DFT results

When the (11-20) facet of Mo1 Ru1 (P-6m2) (9.6 Å thick layer) is calculated with PBE, the computed band gap is 0.0 eV. As measured, bulk Mo0.5Ru0.5 (alloy) has a band gap of 0 eV (a metal, no gap).
We ran LDA on Ge substituting for In (site 2 of 4) in ScIn4GaN6 (P3m1) (1 in 12) and found that its lattice constant a is 3.439 Å, its lattice constant c is 16.40 Å, its mean distance from the doped site to its 4 nearest neighbours is 1.885 Å and its change in volume per atom is -1.578 %.
When vanadium incorporated on the Mo sublattice in a sheet of Mo1 Se2 (dopant: V, 25%) is calculated with LDA (remark: doubtful: the moment doesn't fit the electron count, so bands are partly filled on this k-mesh), the computed widest gap near the Fermi level is 1.081 eV and the computed gap between filled and empty levels is 0.000 eV.
We ran rev-vdW-DF2 on GeSb2Se2Te2 (R3m) and found that its energy of formation is -0.2 eV per atom.
We ran PBE on Ge1 S1 Se1 Sn1 (R3m) (remark: doubtful) and found that its hole mass (harmonic mean over directions) is 0.270 m_e.
We ran MACE-MPA-0 (machine-learned potential) on the (100) surface of MgGeO3 (C2/m) (18.5 Å film) and found that its surface energy is 0.3 J/m².
When a (11-20)-oriented slab of Al2 C1 Te1 (~7 Å thick, indexed on the ordered crystal's axes, outermost Te replaced by Se) is calculated with HSE06, the computed smallest direct gap is 1.668 eV.
We ran TPSS on a sheet of Sn3GeO4 (I4mm) (1 layer) and found that its computed smallest direct gap is 2.969 eV.